gas-phase reaction SnMe3(Me-amd) → SnMe2(Me-amd) + Me, Me-amd: N,N'-dimethylacetamidinato
functional: PBE0-D3(BJ)
r(Sn-C), leaving ligand, reactant geometry: 2.166 Å
total Wiberg-Mayer bond index to the leaving ligand: 0.81
relaxed force constant (1/compliance constant) of the scissile bond: 194 N/m
Bader fragment charge of the leaving ligand before dissociation: -0.44 e
De (frozen fragment geometries): 333 kJ/mol

gas-phase reaction SnMe3F → SnMe2F + Me
functional: PBE0-D3(BJ)
r(Sn-C), leaving ligand, reactant geometry: 2.133 Å
total Wiberg-Mayer bond index to the leaving ligand: 0.87
relaxed force constant (1/compliance constant) of the scissile bond: 220 N/m
Bader fragment charge of the leaving ligand before dissociation: -0.36 e
De (frozen fragment geometries): 331 kJ/mol